Simulation summary

* ZrSc₅C₄ [C2/m]: DFT-r2SCAN elastic constant (C44) 74.0 GPa, elastic constant (C55) 70.3 GPa, elastic constant (C66) 95.1 GPa, elastic constant (C15) -2.4 GPa, elastic constant (C25) -4.5 GPa, elastic constant (C35) -2.1 GPa
* C₈H₁₈BBr₂NO₂ [P-1]: r2SCAN+rVV10 elastic constant (C45) 0.6 GPa, elastic constant (C46) 0.5 GPa, elastic constant (C56) 1.0 GPa
* HfZrTiNi3PdAs4 [Pm]: DFT-r2SCAN elastic constant (C44) 78.6 GPa, elastic constant (C55) 66.6 GPa, elastic constant (C66) 75.1 GPa, elastic constant (C15) -4.4 GPa, elastic constant (C25) 1.9 GPa, elastic constant (C35) -12.7 GPa
* Ca₂B₂O₅ [P2₁/c]: DFT-r2SCAN elastic constant (C46) 10.6 GPa